DFT results

1. rock-salt InN (space group Fm-3m), +1.6% uniaxial strain along [001], other dimensions held: PBEsol (remark: doubtful) density of electronic states g(E) within roughly 0.2 eV on either side of the Fermi level 0.031 states/eV per atom
2. Re3Mn3In2C2 (space group P4mm): PBEsol (remark: not the ground state) density of electronic states g(E) within roughly 0.2 eV on either side of the Fermi level 0.953 states/eV per atom, spin polarisation of the electronic states near the Fermi level 2.55 %, largest on-site spin moment 1.962 Bohr magnetons
3. P3Sn (space group R-3m), under 2 GPa pressure: WC density of electronic states g(E) within roughly 0.2 eV on either side of the Fermi level 0.237 states/eV per atom
4. InCuNiSn (space group Pmm2), on the lattice of AgCuNiSn: PBEsol density of electronic states g(E) within roughly 0.2 eV on either side of the Fermi level 0.297 states/eV per atom
5. ordered SnSi1.5Ge0.5C2 (space group R3m), under 1.5 GPa pressure: rev-vdW-DF2 density of electronic states g(E) within roughly 0.2 eV on either side of the Fermi level 0.187 states/eV per atom
6. AsGa4N3 (space group Pmm2): LDA density of electronic states g(E) within roughly 0.2 eV on either side of the Fermi level 0.095 states/eV per atom
7. C2MoSi (space group P3m1), (10-10) plane strained biaxially by +3%, remaining dimensions unchanged: PBEsol (remark: doubtful: the average over energy may be far from the value at the Fermi level itself, and can even change the other way) density of electronic states g(E) within roughly 0.2 eV on either side of the Fermi level 0.315 states/eV per atom
8. Au2EuSn (space group Fm-3m), ε_biax = -2.4% in the (110) plane: PBEsol (remark: doubtful) density of electronic states g(E) within roughly 0.2 eV on either side of the Fermi level 1.022 states/eV per atom, spin polarisation of the electronic states near the Fermi level 66.11 %
9. BePd (space group Pm-3m), in the unit cell of BeNi: PW91 density of electronic states g(E) within roughly 0.2 eV on either side of the Fermi level 0.272 states/eV per atom, ⟨vF⟩ 6.705 10⁵ m/s
10. ε-Cu3Sn (space group Pmmn): PBE+D3(BJ) density of electronic states g(E) within roughly 0.2 eV on either side of the Fermi level 0.267 states/eV per atom
11. Mo: AM05 density of electronic states g(E) within roughly 0.2 eV on either side of the Fermi level 0.606 states/eV per atom, ⟨vF⟩ 8.108 10⁵ m/s
12. WRuN2 (space group P63/mmc): r²SCAN density of electronic states g(E) within roughly 0.2 eV on either side of the Fermi level 0.755 states/eV per atom
13. Fe2PtCo (space group Pmmm), on the lattice of Fe2PtPd: PBE density of electronic states g(E) within roughly 0.2 eV on either side of the Fermi level 1.058 states/eV per atom, ⟨vF⟩ 2.969 10⁵ m/s, spin polarisation of the electronic states near the Fermi level -68.53 %, largest on-site spin moment 2.829 Bohr magnetons
14. AlC2Cr4Ge (space group P-6m2): LDA density of electronic states g(E) within roughly 0.2 eV on either side of the Fermi level 0.895 states/eV per atom
15. BiCaI (space group Fmmm), under 6 GPa pressure: PBE (remark: doubtful) density of electronic states g(E) within roughly 0.2 eV on either side of the Fermi level 0.188 states/eV per atom
16. Fe3Mn2 (space group Fmmm): PBEsol density of electronic states g(E) within roughly 0.2 eV on either side of the Fermi level 1.309 states/eV per atom, spin polarisation of the electronic states near the Fermi level 46.56 %, largest on-site spin moment 2.033 Bohr magnetons
17. Cu4Pt (space group R-3m), ε_biax = +1% in the (0001) plane: WC density of electronic states g(E) within roughly 0.2 eV on either side of the Fermi level 0.334 states/eV per atom, strain energy per atom 3.202 meV per atom, avg. in-plane stress (+ = tension) 3.416 GPa
18. CsCl-type AlRu: PBEsol density of electronic states g(E) within roughly 0.2 eV on either side of the Fermi level 0.778 states/eV per atom, ⟨vF⟩ 5.671 10⁵ m/s, orientationally averaged unscreened plasma frequency 7.867 eV, directionally averaged resistivity–mean free path product 5.535 10⁻¹⁶ Ω m²
19. NbO4Ti (space group R-3m): SCAN density of electronic states g(E) within roughly 0.2 eV on either side of the Fermi level 0.643 states/eV per atom, spin polarisation of the electronic states near the Fermi level 99.97 %, largest on-site spin moment 0.593 Bohr magnetons
20. AuBiNi2 (space group Fm-3m): BLYP density of electronic states g(E) within roughly 0.2 eV on either side of the Fermi level 0.669 states/eV per atom, ⟨vF⟩ 4.309 10⁵ m/s
21. CuNiPt (space group F-43m): r²SCAN density of electronic states g(E) within roughly 0.2 eV on either side of the Fermi level 1.032 states/eV per atom, ⟨vF⟩ 2.320 10⁵ m/s, spin polarisation of the electronic states near the Fermi level -74.21 %, largest on-site spin moment 0.916 Bohr magnetons
22. GeLiSi (space group R3m): PBEsol density of electronic states g(E) within roughly 0.2 eV on either side of the Fermi level 0.287 states/eV per atom, ⟨vF⟩ 7.689 10⁵ m/s
23. Se2TaTe2W (space group P3m1), ε_biax = +2% in the (0001) plane: rev-vdW-DF2 density of electronic states g(E) within roughly 0.2 eV on either side of the Fermi level 0.519 states/eV per atom, strain energy per atom 9.308 meV per atom, avg. in-plane stress (+ = tension) 3.161 GPa
24. V3Co (space group Pm-3n), +1.6% biaxial strain in the (001) plane, other dimensions held: PBE (remark: doubtful) density of electronic states g(E) within roughly 0.2 eV on either side of the Fermi level 0.794 states/eV per atom
25. GeTeTh (space group I4/mmm): LDA (remark: doubtful) density of electronic states g(E) within roughly 0.2 eV on either side of the Fermi level 0.163 states/eV per atom
26. PdPtSi2 (space group P21/m): r2SCAN+rVV10 density of electronic states g(E) within roughly 0.2 eV on either side of the Fermi level 0.234 states/eV per atom
27. N2NbTi (space group Pmm2): PBEsol density of electronic states g(E) within roughly 0.2 eV on either side of the Fermi level 0.601 states/eV per atom, ⟨vF⟩ 2.888 10⁵ m/s, Hill shear modulus 186.9 GPa, polycrystalline Young's modulus (Hill) 464.6 GPa, Poisson's ratio (Voigt–Reuss–Hill average) 0.243, polycrystalline longitudinal elastic wave velocity vl 8.902 km s⁻¹
28. CSiSnTa (space group Pmm2), under 2.5 GPa pressure: PBE density of electronic states g(E) within roughly 0.2 eV on either side of the Fermi level 0.562 states/eV per atom, ⟨vF⟩ 3.688 10⁵ m/s
29. Pd4GeTi (space group P-6m2): PBE density of electronic states g(E) within roughly 0.2 eV on either side of the Fermi level 0.731 states/eV per atom
30. MnPd2Pt2Ru3 (space group Pmmm): AM05 (remark: not the ground state) density of electronic states g(E) within roughly 0.2 eV on either side of the Fermi level 1.204 states/eV per atom, spin polarisation of the electronic states near the Fermi level 19.59 %, largest on-site spin moment 1.933 Bohr magnetons
31. K4Sb3Br3 (space group Cm): revPBE+D3(BJ) density of electronic states g(E) within roughly 0.2 eV on either side of the Fermi level 0.362 states/eV per atom
32. BiCaFeO6Pb (space group F-43m), in the unit cell of PbCaFeNbO6: PBE density of electronic states g(E) within roughly 0.2 eV on either side of the Fermi level 0.366 states/eV per atom, spin polarisation of the electronic states near the Fermi level -80.46 %, largest on-site spin moment 2.365 Bohr magnetons